First-principles data

Calculations on a surface W atom (bonded to 10 W, and to 2 C of the adsorbate; level with the adsorbate-free surface's top heavy atom) beside the adsorbed product of the step W(CO)5* → W(CO)4* + CO* (earlier: W(CO)6 dissociates at its bond to CO) on clean W(110) surface (coverage 0.88 × 10¹⁴ cm⁻²) with PBEsol ΔSCF on r2SCAN+rVV10 geometries (remark: its lab check passed, but had no case like this; the product may have lower forms) yield a W 4f7/2 core-level binding energy relative to E_F (calibrated against one experimental peak) of 31.08 eV and a W 4f7/2 BE shift from the substrate signal of -0.31 eV.